{"compound": "LiMgNaSe4Zr", "space_group": "P2/m", "method": "HSE06", "electron effective mass m* [m₀]": 0.47}
{"compound": "O6ScTaZr", "space_group": "P4_2nm", "method": "r²SCAN", "electron effective mass m* [m₀]": 1.48}
{"compound": "Al4AsGaSb4", "space_group": "R3m", "method": "HSE06", "electron effective mass m* [m₀]": 0.07}
{"compound": "TiSnPtS6", "space_group": "R3", "system": "sheet, 1 layer", "method": "HSEsol", "electron effective mass m* [m₀]": 0.93}
{"compound": "ScInTe3", "space_group": "Cmc21", "system": "sheet, 2 layers", "method": "r²SCAN", "electron effective mass m* [m₀]": 0.32}
{"compound": "At3In", "space_group": "C2/m", "method": "r2SCAN+SOC", "remark": "doubtful", "electron effective mass m* [m₀]": 0.14}
{"compound": "Al4Se3STe2", "space_group": "Cm", "method": "MS0", "electron effective mass m* [m₀]": 0.44}
{"compound": "Cd4S4TeZn", "space_group": "Imm2", "method": "PBEsol", "electron effective mass m* [m₀]": 0.09}